First-principles data

We ran DFT (r2SCAN) on CrB-type CaSi(110), Si termination, smooth bare surface (termination whose next layer down is (Si) at a depth of 0.57 Å, minimal surface unit cell) and found that its top interlayer relaxation Δd_12 (negative = contraction) is -0.7 %.

When Al-terminated D022 Al3Nb(101) with a flat, clean surface (cut with its top layer 0.88 Å above the next (Al) layer, termination variant 1, primitive surface cell) is calculated with DFT (r2SCAN), the top interlayer relaxation Δd_12 (negative = contraction) is -14.2 %.

We ran DFT (r2SCAN) on Al-terminated θ-CuAl2(001) with a flat, clean surface (surface area per cell: 144 Å²) and found that its top interlayer relaxation Δd_12 (negative = contraction) is -19.9 %.

We ran DFT (r2SCAN) on Al-terminated C15 Al2Ca(111) with a flat, clean surface (cut with its top layer 1.73 Å above the next (Ca) layer, primitive surface cell) and found that its top interlayer relaxation Δd_12 (negative = contraction) is -10.6 %.

When Al-terminated D513 Ni2Al3(10-10) with a flat, clean surface (smallest surface unit cell) is calculated with DFT (r2SCAN), the top interlayer relaxation Δd_12 (negative = contraction) is -7.0 %.

We ran DFT (r2SCAN) on fcc Rh(100) with a flat, clean surface (116 Å² surface cell) and found that its top interlayer relaxation Δd_12 (negative = contraction) is -4.6 %.

When L12 Ni3Si(111) with a flat, clean surface (smallest surface unit cell) is calculated with DFT (r2SCAN), the top interlayer relaxation Δd_12 (negative = contraction) is -1.0 %.

We ran DFT (r2SCAN) on clean RhSi(010) surface (MnP-type structure) (smallest surface unit cell) and found that its top interlayer relaxation Δd_12 (negative = contraction) is -11.3 %.